Computed values

| Compound | Theory | Remark | Result |
|---|---|---|---|
| single Au adatom on bare W-terminated WC(0001) | transition-state theory on RPBE with r2SCAN+rVV10's prefactor | the same calculation in r2SCAN+rVV10 missed its lab check on barriers | adatom hop rate per path along the easy diffusion direction at 25 °C 3.5e+08 s⁻¹; adatom hop rate per path along the easy diffusion direction at 100 °C 1.9e+09 s⁻¹; adatom hop rate per path along the easy diffusion direction at 250 °C 1.3e+10 s⁻¹; adatom hop rate per path along the easy diffusion direction at 400 °C 3.7e+10 s⁻¹ |
| single molybdenum adatom on gold (111) subjected to 1.5% in-plane biaxial compression | transition-state theory on RPBE with r2SCAN+rVV10's prefactor | not checked against measurements; the adatom is metastable, as it's lower once it enters or rearranges the surface; only a scale, as the barrier is under 3 kT | adatom hop rate per path along the easy diffusion direction at 25 °C 3.8e+11 s⁻¹; adatom hop rate per path along the easy diffusion direction at 100 °C 5.1e+11 s⁻¹; adatom hop rate per path along the easy diffusion direction at 250 °C 7.2e+11 s⁻¹; adatom hop rate per path along the easy diffusion direction at 400 °C 8.7e+11 s⁻¹ |
| Na adatom on Pt(100) | transition-state theory on r2SCAN+rVV10 | this method missed its lab check on barriers; only a scale, as the barrier is under 3 kT | adatom hop rate per path along the easy diffusion direction at 400 °C 1.3e+11 s⁻¹ |
| a single Ag adatom on two layers of pseudomorphic Ag on Mo(110) | transition-state theory on RPBE with r2SCAN+rVV10's prefactor | not checked against measurements; the search for paths was incomplete; a lower route may have been missed; probably depends on the cell's size; the added element's arrangement is assumed; only a scale, as the barrier is under 3 kT | adatom hop rate per path along the easy diffusion direction at 400 °C 1.3e+11 s⁻¹ |
| Na adatom on Al(100) | transition-state theory on RPBE with r2SCAN+rVV10's prefactor | the same calculation in r2SCAN+rVV10 missed its lab check on barriers | adatom hop rate per path along the easy diffusion direction at 25 °C 1.3e+10 s⁻¹; adatom hop rate per path along the easy diffusion direction at 100 °C 3.7e+10 s⁻¹ |
| single adatom of Cr on a one-layer-thick MoSe$_2$ sheet | transition-state theory on PBEsol with r2SCAN+rVV10's prefactor | the same calculation in r2SCAN+rVV10 missed its lab check on barriers; a closer site of lower spin may have been missed | adatom hop rate per path along the easy diffusion direction at 25 °C 4.1e+07 s⁻¹; adatom hop rate per path along the easy diffusion direction at 100 °C 4.1e+08 s⁻¹; adatom hop rate per path along the easy diffusion direction at 250 °C 5.8e+09 s⁻¹; adatom hop rate per path along the easy diffusion direction at 400 °C 2.5e+10 s⁻¹ |
| a single Mn adatom on monolayer WSe2 under 1.5% of biaxial tension | transition-state theory on rev-vdW-DF2 with r2SCAN+rVV10's prefactor | the same calculation in r2SCAN+rVV10 missed its lab check on barriers; a closer site of lower spin may have been missed; only a scale, as the barrier is under 3 kT | adatom hop rate per path along the easy diffusion direction at 250 °C 6.5e+11 s⁻¹; adatom hop rate per path along the easy diffusion direction at 400 °C 1.1e+12 s⁻¹ |
| Ge adatom on Ni(111) | transition-state theory on r2SCAN+rVV10 with RPBE's prefactor | this method missed its lab check on barriers | adatom hop rate per path along the easy diffusion direction at 25 °C 2.3e+10 s⁻¹; adatom hop rate per path along the easy diffusion direction at 100 °C 5.6e+10 s⁻¹ |
| a single Co adatom on Si(100)-(2×1), with one H on each dimer atom | transition-state theory on r2SCAN+rVV10 | this method missed its lab check on barriers; it lies within the top layers, so is no ordinary adatom; the saddle lies beneath the surface | adatom hop rate per path along the easy diffusion direction at 25 °C 0.023 s⁻¹; adatom hop rate per path along the easy diffusion direction at 100 °C 19 s⁻¹; adatom hop rate per path along the easy diffusion direction at 250 °C 39000 s⁻¹; adatom hop rate per path along the easy diffusion direction at 400 °C 2.7e+06 s⁻¹ |
| Hf/1T-HfS$_2$ monolayer (single adatom) | transition-state theory on PBEsol with r2SCAN+rVV10's prefactor | the same calculation in r2SCAN+rVV10 missed its lab check on barriers | adatom hop rate per path along the easy diffusion direction at 25 °C 0.0037 s⁻¹; adatom hop rate per path along the easy diffusion direction at 100 °C 3.8 s⁻¹; adatom hop rate per path along the easy diffusion direction at 250 °C 10000 s⁻¹; adatom hop rate per path along the easy diffusion direction at 400 °C 840000 s⁻¹ |
| isolated Ag adatom on hydroxylated α-Al$_2$O$_3$(0001) with 15.3 bridging OH per nm² | transition-state theory on HSE06//r2SCAN+rVV10 with r2SCAN+rVV10's prefactor | the same calculation in r2SCAN+rVV10 missed its lab check on barriers | adatom hop rate per path along the easy diffusion direction at 25 °C 7.6e+08 s⁻¹; adatom hop rate per path along the easy diffusion direction at 100 °C 3e+09 s⁻¹; adatom hop rate per path along the easy diffusion direction at 250 °C 1.4e+10 s⁻¹; adatom hop rate per path along the easy diffusion direction at 400 °C 3.4e+10 s⁻¹ |
| a single Zr adatom on monolayer WS2 | transition-state theory on rev-vdW-DF2 with r2SCAN+rVV10's prefactor | the same calculation in r2SCAN+rVV10 missed its lab check on barriers; a closer site of lower spin may have been missed; the adatom is metastable, as it's lower once it enters or rearranges the surface | adatom hop rate per path along the easy diffusion direction at 25 °C 1300 s⁻¹; adatom hop rate per path along the easy diffusion direction at 100 °C 130000 s⁻¹; adatom hop rate per path along the easy diffusion direction at 250 °C 2.4e+07 s⁻¹; adatom hop rate per path along the easy diffusion direction at 400 °C 4.4e+08 s⁻¹ |
| single copper adatom on silver (111) subjected to 3% in-plane biaxial compression | transition-state theory on r2SCAN+rVV10 | not checked against measurements; only a scale, as the barrier is under 3 kT | adatom hop rate per path along the easy diffusion direction at 25 °C 1.8e+11 s⁻¹; adatom hop rate per path along the easy diffusion direction at 100 °C 2.8e+11 s⁻¹; adatom hop rate per path along the easy diffusion direction at 250 °C 4.9e+11 s⁻¹; adatom hop rate per path along the easy diffusion direction at 400 °C 6.7e+11 s⁻¹ |
| single nickel adatom on iridium (111) subjected to 1.5% in-plane biaxial compression | transition-state theory on PBEsol with r2SCAN+rVV10's prefactor | not checked against measurements | adatom hop rate per path along the easy diffusion direction at 25 °C 7.3e+08 s⁻¹; adatom hop rate per path along the easy diffusion direction at 100 °C 3.8e+09 s⁻¹; adatom hop rate per path along the easy diffusion direction at 250 °C 2.5e+10 s⁻¹; adatom hop rate per path along the easy diffusion direction at 400 °C 7.2e+10 s⁻¹ |
| Ir adatom on V(110) | transition-state theory on RPBE with PBEsol's prefactor | the same calculation in r2SCAN+rVV10 missed its lab check on barriers; the slab's magnetism may be an artefact | adatom hop rate per path along the easy diffusion direction at 25 °C 13000 s⁻¹; adatom hop rate per path along the easy diffusion direction at 100 °C 540000 s⁻¹; adatom hop rate per path along the easy diffusion direction at 250 °C 3.7e+07 s⁻¹; adatom hop rate per path along the easy diffusion direction at 400 °C 3.9e+08 s⁻¹ |
| a single Nb adatom on θ-TaN(0001), with a full layer of NH in the places of the next N | transition-state theory on RPBE | the same calculation in r2SCAN+rVV10 missed its lab check on barriers; the adatom is metastable, as it's lower once it enters or rearranges the surface; it has partly or wholly broken a bond of the surface; an idealized termination; the prefactor is assumed, and may be tenfold off | adatom hop rate per path along the easy diffusion direction at 25 °C 2e-20 s⁻¹; adatom hop rate per path along the easy diffusion direction at 100 °C 8.6e-14 s⁻¹; adatom hop rate per path along the easy diffusion direction at 250 °C 3.3e-06 s⁻¹; adatom hop rate per path along the easy diffusion direction at 400 °C 0.057 s⁻¹ |